{"formula": "AgCuSb₂Se₄", "sg": "#15", "xc": "HSE06 with spin-orbit coupling", "HSE06 direct–fundamental gap difference including SOC [eV]": 0.18, "HSE06 band gap reduction due to spin-orbit coupling [eV]": 0.03}
{"formula": "Rb₂ZrAs₂", "sg": "#115", "xc": "HSE06 with spin-orbit coupling", "HSE06 direct–fundamental gap difference including SOC [eV]": 0.38, "HSE06 band gap reduction due to spin-orbit coupling [eV]": 0.05}